Calculated properties

Compound & Space group & System & Method & Result \\
\hline
Y$_{3}$CuSi$_{2}$Al$_{3}$ & P$\bar{6}$2m, No. 189 & - & r²SCAN & V/N 19.2 A^3/atom \\
In3N2 & R-3m & - & rVV10 & V/N 16.3 A^3/atom \\
Al$_{4}$InP$_{3}$As$_{2}$ & R3m, No. 160 & at a pressure of 1.5 GPa & GFN1-xTB (tight binding) & softest optical mode frequency at q = 0 (negative if unstable) 19.29 cm^-1 \\
magnesium zinc selenide Mg$_{3}$ZnSe$_{4}$ & R$\bar{3}$m, No. 166 & at a pressure of 7.5 GPa & r²SCAN & volume change -8.492 % \\